crystal; space group; system; functional; mean lateral strain ε_lat [%]
ScAl2N3; I-4m2; -1% uniaxial strain along [001]; DFT-r2SCAN; 0.381
BaIrRhO6; P312; +0.5% uniaxial strain along [0001]; DFT-r2SCAN; -0.074